First-principles data

(SF₃)(BF₄) (space group I23, No. 197) (element: S) was studied in BSE on r2SCAN, where its depth of the S K edge's first peak under the conduction band by the Bethe-Salpeter equation equals 8.7 eV and its linear dichroism of the S K edge equals 0.00 Mb.